Computed values

the second intermediate in the aqueous cleavage of the In-O bond of In(OH)2(H2O)-OIn(OH)2(H2O) (a cluster model of In2O3) by HF2⁻ with NH4⁺, 3 further explicit waters, etchant at 1 mol/L, its parts already together, a path on which the metal first binds the new group; at this point: with the bond whole and a new group other than water on the metal by B3LYP-D4/C-PCM -> In-O distance (bond to the leaving group) 2.176 Å
gas-phase reaction In(OH)F₂ + H₂O → In(OH)₂F + HF by ωB97X-D3(BJ) -> In-O distance (new bond in the first product) 1.96 Å, In-O Mayer bond order (new bond in the first product) 1.08, Hirshfeld charge on the In in the first product 0.88 e, H-F distance (new bond in the second product) 0.93 Å, H-F Mayer bond order (new bond in the second product) 0.97